A neutral niobium self-interstitial in NiNbGe₂ (space group P4/nmm) (32 atoms per supercell) was studied in r2SCAN meta-GGA, where its density of electronic states g(E) within roughly 0.4 eV on either side of the Fermi level equals 0.490 states/eV per atom, its electron spin polarization in an energy window around E_F equals -14.31 % and its maximum spin magnetic moment on a single atom equals 0.229 μ_B.
A neutral strontium vacancy in Sr₂RhCoSi₂ (space group P4̄m2) (24 atoms per supercell) was studied in HSE06 hybrid DFT, where its density of electronic states g(E) within roughly 0.4 eV on either side of the Fermi level equals 0.427 states/eV per atom.
Within vdW-DF-cx, Ti₂CoNi₂Si₁₀ (space group R3̄m) is found to have a density of electronic states g(E) within roughly 0.4 eV on either side of the Fermi level of 0.310 states/eV per atom.
Ta₃W₃Mo (space group R3m) was studied in DFT (PBEsol), where its density of electronic states g(E) within roughly 0.4 eV on either side of the Fermi level equals 0.580 states/eV per atom.
Co₃Ni₅Cu₂ (space group P3m1) was studied in DFT-LDA, where its density of electronic states g(E) within roughly 0.4 eV on either side of the Fermi level equals 1.153 states/eV per atom, its electron spin polarization in an energy window around E_F equals -62.97 % and its maximum spin magnetic moment on a single atom equals 1.639 μ_B.
Within HISS, Na substituting for As in Ag3AsO4 (space group P-43n) (1 in 4) is found to have a density of electronic states g(E) within roughly 0.4 eV on either side of the Fermi level of 0.314 states/eV per atom.
W3Mo3RhPt (space group P-4m2) was studied in r2SCAN meta-GGA, where its density of electronic states g(E) within roughly 0.4 eV on either side of the Fermi level equals 0.881 states/eV per atom.
Within r²SCAN+D3(BJ)-ATM+SOC, a neutral lanthanum antisite on the yttrium site in LaYInGa (space group P4mm) (32 atoms per supercell) is found to have a density of electronic states g(E) within roughly 0.4 eV on either side of the Fermi level of 0.558 states/eV per atom.
Within r2SCAN meta-GGA, a titanium-on-molybdenum substitution in MgMo₂Si₂ (space group P4/mbm) (sublattice concentration 1/12) is found to have a density of electronic states g(E) within roughly 0.4 eV on either side of the Fermi level of 0.234 states/eV per atom.
Ba₄AgGe (space group C2/c) was studied in r2SCAN meta-GGA, where its density of electronic states g(E) within roughly 0.4 eV on either side of the Fermi level equals 0.870 states/eV per atom.
A neutral Mn-on-Al antisite in Sc2Mn3Al (space group R-3m) (24-atom cell) was studied in r2SCAN meta-GGA (remark: doubtful), where its density of electronic states g(E) within roughly 0.4 eV on either side of the Fermi level equals 1.115 states/eV per atom, its electron spin polarization in an energy window around E_F equals -21.63 %, its net μ_spin per cell equals 21.54 μ_B and its maximum spin magnetic moment on a single atom equals 2.966 μ_B.
A neutral germanium vacancy (4-fold site) in Ba₂Pd₄AuGe₃ (space group P4̄m2) (30 atoms per supercell) was studied in DFT (PBEsol), where its density of electronic states g(E) within roughly 0.4 eV on either side of the Fermi level equals 0.498 states/eV per atom.
Within SCAN+rVV10, Co7Cu (space group R-3m) is found to have a density of electronic states g(E) within roughly 0.4 eV on either side of the Fermi level of 0.664 states/eV per atom, an electron spin polarization in an energy window around E_F of -60.19 % and a maximum spin magnetic moment on a single atom of 1.856 μ_B.
A neutral boron interstitial defect in ScCu₂Zn₁₀ (space group P1̄) (26 atoms per supercell) was studied in AM05, where its density of electronic states g(E) within roughly 0.4 eV on either side of the Fermi level equals 0.249 states/eV per atom.
Within rev-vdW-DF2, a zirconium-on-iron substitution in FeB (space group Cmcm) (sublattice concentration 1/12) is found to have a density of electronic states g(E) within roughly 0.4 eV on either side of the Fermi level of 0.749 states/eV per atom, an electron spin polarization in an energy window around E_F of -39.73 %, a net μ_spin per cell of 10.26 μ_B and a maximum spin magnetic moment on a single atom of 1.205 μ_B.
Ta₆GaSb (space group Pm3̄) was studied in DFT (PBEsol), where its density of electronic states g(E) within roughly 0.4 eV on either side of the Fermi level equals 0.971 states/eV per atom.